{"formula": "NiSb2 (1 0 0) surface", "sg": "Pnnm, no. 58", "case": "13.1 Å thin film", "xc": "DFT (PBE)", "average nearest-neighbor distance [Å]": 2.514, "separation of the film's two opposite outermost atomic planes [Å]": 12.63, "closest atom–atom distance [Å]": 2.458}
{"formula": "Ge3Si3N8", "sg": "R3", "case": "neutral N interstitial, 28-atom cell", "xc": "DFT (PBEsol)", "maximum displacement of a host atom from its unrelaxed position [Å]": 0.715}